| formula | space group | case | theory | result |
|---|---|---|---|---|
| TiMo5 | P2/m | - | DFT-PBEsol | min. internuclear distance 2.670 Å |
| orthorhombic titanium monosilicide | Cmmm | - | WC | density of electronic states g(E) within roughly 0.4 eV on either side of the Fermi level 0.585 states/eV per atom |
| hexagonal W₂NbCN₂ | P6̄m2 | neutral W-on-Nb antisite, 24 atoms per supercell | MS2 | density of electronic states g(E) within roughly 0.4 eV on either side of the Fermi level 0.315 states/eV per atom |
| monoclinic Pt₂HfSe₆ | C2/m | 2D form, 2L | PBE+D3(BJ) | computed minimum vertical band gap 0.825 eV |